Compound & Space group & Theory & Bulk modulus B [GPa] & expt. \\
\hline
LaCuO2 & P63/mmc & DFT-r2SCAN & 108 & LaCuO2 (delafossite, R-3m): bulk modulus 154 GPa (powder, 298 K, 3rd-order Birch-Murnaghan fit, high-pressure XRD) \\
Ta$_{4}$ReC$_{4}$ & I4/m & DFT-r2SCAN & 305 & - \\
HfTaW$_{3}$Re & R3m & DFT-r2SCAN & 262 & - \\
Er3Si5 & P-62m & r2SCAN+rVV10 & 89 & - \\
CsGa$_{5}$Sb$_{6}$ & Pnn2 & r2SCAN+rVV10 & 37 & - \\
NbGe & Pnma & DFT-r2SCAN & 141 & - \\
Ra$_{4}$Ba$_{4}$PtHf$_{7}$O$_{24}$ & P$\bar{3}$m1 & r2SCAN+rVV10 & 151 & - \\
Hf8Ti3Ta5Al12 & Cmm2 & DFT-r2SCAN & 140 & - \\
B$_{3}$AsSe$_{2}$ & P3m1 & r2SCAN+rVV10 & 63 & - \\
Hf$_{2}$CPo & P6$_{3}$/mmc & DFT-r2SCAN & 138 & - \\
LaGaO & Cmcm & DFT-r2SCAN & 63 & - \\
La2Lu5Pd4 & I4/mmm & DFT-r2SCAN & 60 & - \\
AlHfNbO$_{6}$ & P2$_{1}$/c & DFT-r2SCAN & 139 & - \\
Ba$_{2}$La$_{2}$Nd$_{2}$Mg$_{3}$HfTa$_{2}$O$_{18}$ & P2$_{1}$/c & DFT-r2SCAN & 146 & - \\
HfTa$_{4}$MoAs$_{6}$ & P3m1 & DFT-r2SCAN & 175 & - \\
Ag2In4Se7 & C2 & DFT-r2SCAN & 35 & - \\
Li$_{3}$Pd$_{4}$Al & Im$\bar{3}$m & DFT-PBEsol & 113 & - \\
TiSn$_{4}$S$_{6}$ & Cc & r2SCAN+rVV10 & 16 & - \\
NiCu5Be2 & P4/mmm & DFT-r2SCAN & 166 & - \\
Ag$_{3}$Cu$_{3}$P$_{2}$S$_{8}$ & P1 & DFT-r2SCAN & 71 & - \\
Zn$_{3}$GeP$_{2}$Se$_{2}$ & P$\bar{4}$m2 & r2SCAN+rVV10 & 77 & - \\
GdLuO$_{2}$(O$_{2}$) & Cm & DFT-r2SCAN & 160 & - \\
ScZrTc$_{4}$ & P6$_{3}$mc & DFT-r2SCAN & 215 & - \\
Y$_{2}$NiRh & Fm$\bar{3}$m & DFT-PBEsol & 107 & - \\